{"formula": "Hf₃GaN", "sg": "Cmcm", "xc": "r²SCAN", "formation energy per atom [eV per atom]": -1.13}
{"formula": "Rb₂VCl₃F", "sg": "Immm", "xc": "HSE06", "remark": "not the ground state", "formation energy per atom [eV per atom]": -2.27}
{"formula": "YHg3", "sg": "P63/mmc", "xc": "r²SCAN", "formation energy per atom [eV per atom]": -0.43}
{"formula": "Mn5Si", "sg": "P4/mmm", "xc": "r²SCAN", "remark": "doubtful: it relaxed to a cell whose proportions differ from the given one's by over 8%", "formation energy per atom [eV per atom]": 0.06}
{"formula": "Mg₃La₃Cu₃As₅P", "sg": "P31m", "xc": "vdW-DF2", "remark": "doubtful: it includes the strain energy of another functional's geometry", "formation energy per atom [eV per atom]": -0.86}
{"formula": "LiBaAlF₆", "sg": "P312", "xc": "r²SCAN", "formation energy per atom [eV per atom]": -3.89}
{"formula": "Hf₂Zr₂SO₅", "sg": "P1", "xc": "PBEsol", "formation energy per atom [eV per atom]": -2.79}
{"formula": "LaSc2Ni", "sg": "P4/mmm", "xc": "r²SCAN", "formation energy per atom [eV per atom]": -0.19}
{"formula": "Ba₄Pd₄Li₃AgZn₄", "sg": "R3m", "xc": "r²SCAN+D3(BJ)-ATM", "formation energy per atom [eV per atom]": -0.40}
{"formula": "LaAuS2", "sg": "Pmma", "xc": "HSE06", "formation energy per atom [eV per atom]": -1.47}
{"formula": "Sc₃Cu₃SeS₅", "sg": "P31m", "xc": "PBEsol", "formation energy per atom [eV per atom]": -1.31}
{"formula": "Hf₃ZrW₂Si₆C₁₂", "sg": "P31m", "xc": "WC", "remark": "doubtful: it includes the strain energy of another functional's geometry", "formation energy per atom [eV per atom]": 0.03}
{"formula": "Pd₉NiSn₂", "sg": "P4/mmm", "xc": "PBEsol", "remark": "not the ground state; doubtful", "formation energy per atom [eV per atom]": -0.32}
{"formula": "Cu₄HfZrSe₆", "sg": "Pm", "xc": "rev-vdW-DF2", "formation energy per atom [eV per atom]": -0.71}
{"formula": "Cu₄ZnCdSi₂S₄Se₄", "sg": "P1", "xc": "PBEsol", "remark": "doubtful: it relaxed to a cell whose proportions differ from the given one's by over 8%", "formation energy per atom [eV per atom]": -0.46}
{"formula": "Bi₂Te₃ (bismuth telluride)", "sg": "Pnma", "experiment": "Bi2Te3 (rhombohedral, R-3m): formation enthalpy = -18.7 kcal/mol (298 K)", "xc": "rev-vdW-DF2", "formation energy per atom [eV per atom]": -0.17}